| Crystal | Case | Theory | Remark | Result |
|---|---|---|---|---|
| H-decorated V_Ga near the SiO$_{2}$/polar-face GaN interface | 3.3 Å into the GaN from interface 1, the Ga face, (0001), of GaN against SiO2 | hybrid DFT (HSE06) | one site in one model; this method missed its lab check | isotropic part of the 14N hyperfine tensor at the atom with the largest spin, charge state -1 34.9 MHz |
| indium arsenide (InAs) | H<sub>As</sub> center, q = 0, H displaced into an interstitial–vacancy-like geometry, n<sub>def</sub> = 1 × 10²⁰ cm⁻³ | HSE06 (partly with r²SCAN force constants) + T-matrix and Boltzmann transport | the same calculation in r2SCAN missed its lab check; from a small supercell, whose images affect the defect strongly | average defect scattering rate of 0.5 THz phonons from mass contrast alone 0.022 ns⁻¹; average defect scattering rate of 1 THz phonons from mass contrast alone 0.41 ns⁻¹; average defect scattering rate of 1.5 THz phonons from mass contrast alone 3.8 ns⁻¹; average defect scattering rate of 2 THz phonons from mass contrast alone 14 ns⁻¹ |
| amorphous Ga-Zn oxide (Ga:Zn = 2:1) | Ga atom (bonded to 5 O; to 4 O without the defect; 3.86 Å from the defect) at an O vacancy holding one H (charge +1; as H on metal; the missing O was bonded to 3 Ga; nearest metals Ga at 1.6 Å, Ga at 2.2 Å, Ga at 2.7 Å, Zn at 3.2 Å and Ga at 3.5 Å) | HSE06 on r²SCAN geometries | such values missed their lab check; a learned potential made the glass | ⁷¹Ga quadrupole coupling constant (C_Q) -9.1 MHz |
| indium gallium oxide (amorphous, 1 In per 2 Ga) | Ga atom (bonded to 5 O at 1.90 to 2.01 Å), non-defective cell, melt-quench realization 4 | DFT (r2SCAN) | such values missed their lab check; a learned potential made the glass | ⁷¹Ga quadrupole coupling constant (C_Q) 18.8 MHz; quadrupolar asymmetry 0.64 |